Computed values

r²SCAN+rVV10 gives Cs2OsBr2Cl4 [I4/mmm] an electron effective mass mn* (density of states) of 11 m0, a Nc at 300 K of 9.1e+20 cm⁻³, an energy distance to the next-lowest conduction band with the same spin orientation of 0.01 eV, an effective hole mass of 4.3 m0, a valence band DOS mass of 3.4 m0 and an effective density of states for holes at T = 300 K of 1.6e+20 cm⁻³.
r²SCAN predicts that cubic strontium hexafluorozirconate (SrZrF6) [Fm-3m, #225] has an electron effective mass mn* (density of states) of 14 m0, a Nc at 300 K of 1.4e+21 cm⁻³, an energy separation between the two lowest conduction bands of 0.00 eV, an effective hole mass of 7.9 m0, a valence band DOS mass of 25 m0 and an effective density of states for holes at T = 300 K of 3.2e+21 cm⁻³.